{"formula": "ZnPd2Mg6", "sg": "No. 164", "xc": "r²SCAN", "bulk modulus K [GPa]": 65}
{"formula": "Ru4TmB4", "sg": "No. 142", "xc": "r²SCAN", "unscreened plasma frequency [eV]": 2.14, "Fermi-surface rms average of vF [×10⁵ m/s]": 1.57, "λ × ρ0 [×10⁻¹⁶ Ω m²]": 18.2, "minimum unscreened plasma frequency [eV]": 1.80, "maximum Drude plasma frequency [eV]": 2.29, "ρλ along the most favorable axis [×10⁻¹⁶ Ω m²]": 16.1}